| crystal | symmetry | method | superconducting gap [meV] | gap spread [%] | London penetration depth [nm] | coherence length [nm] | Sommerfeld coefficient with phonon enhancement [mJ/(K² mol of formula units)] | states of both spins at Fermi level [per eV per atom] |
|---|---|---|---|---|---|---|---|---|
| NiPPd | P-62m, No. 189 | r2SCAN | 0.30 | 22 | 63 | 150 | 7.3 | 0.65 |